[r²SCAN] orthorhombic LaN4NiZr2 (space group Cmcm): formation energy = -1.50 eV per atom
[r²SCAN] tetragonal Al2V (space group I4_1/amd): formation energy = -0.25 eV per atom
[r²SCAN] CaScHfIr2 (space group I-4m2): formation energy = -0.81 eV per atom
[r2SCAN+rVV10] monoclinic NaSbSe2 (space group C2/c): formation energy = -0.75 eV per atom
[r2SCAN+rVV10] C7H8BrNO (space group P-1): formation energy = -0.17 eV per atom
[r2SCAN+U] monoclinic MoNa3O6Sc2 (space group C2/m): formation energy = -2.79 eV per atom
[r2SCAN+U] tetragonal Ba2HfO6V (space group I4/mmm): formation energy = -3.30 eV per atom
[r²SCAN] monoclinic Bi2Pd8Zn (space group C2/m): formation energy = -0.25 eV per atom